## monoclinic PaHgI$_6$ in C2/m, #12
r2SCAN+rVV10 results
net spin moment: 0.12 μB/atom

## rhombohedral Ra$_2$NBr in R$\bar{3}$m, #166
r2SCAN+rVV10 results
electron occupation of the 2p subshell per nitrogen atom: 4.8
mean energy of the filled nitrogen 2p states measured from the valence band edge: -0.61 eV
electron occupation of the 4p subshell per bromine atom: 5.8
mean energy of the filled bromine 4p states measured from the valence band edge: -4.25 eV

## Ba₃O₉ThZr₂ in P3̄m1, no. 164
DFT-r2SCAN results
V$_{zz}$(Th): -21.1 ×10²¹ V/m²
η$_Q$(Th): 0.00
size of the Th NMR quadrupolar coupling C$_Q$: 1583 MHz
Th NQR frequency ν$_{NQR}$ (highest line): 475 MHz
V$_{zz}$(Zr): 0.96 ×10²¹ V/m²
η$_Q$(Zr): 0.00

## cubic Ni$_4$NbMg in F$\bar{4}$3m, #216
DFT-r2SCAN results
reflectance dip wavelength: 630 nm
reflectance at the dip minimum: 53 %